DFT results

PbMg2SeTe2 (Cm) was studied in DFT (PBEsol), where its mh* (harmonic average over directions) equals 0.605 m0.
Within DFT (PBEsol), Li2ZnGeS4 (Ama2) is found to have a mh* (harmonic average over directions) of 0.759 m0 and an energy difference ΔE with respect to the I-4 ordered configuration of 14.96 meV atom⁻¹.